Simulation summary

Calculations on Hf0.5Zr0.5O2 + 18.8 at.% Ho (cation basis), orthorhombic Pbca, antipolar, with 4.69% of O sites empty to balance the dopant charge (stress-free, one quasi-random Hf13Zr13Ho6O61 cell) with r2SCAN+rVV10 (remark: the antipolar phase is strongly distorted; a more distorted form of the stress-free antipolar phase is lower) yield a Bader charge of Ho (average) of 2.21 e, a Bader charge of Hf (average) of 2.72 e, a Bader charge of Zr (average) of 2.69 e and a Bader charge of O (average) of -1.37 e.